silicon (100) on thallium hexachloroplatinate (110), fit 3 by r2SCAN+rVV10 -> work of separation 1.05 J/m², shortest distance across 2.08 Å, interface dipole -0.373 eV
Nb3Se4 (10-10) on sodium (110) by r2SCAN+rVV10 -> work of separation 1.17 J/m², shortest distance across 2.85 Å, contact potential 2.06 eV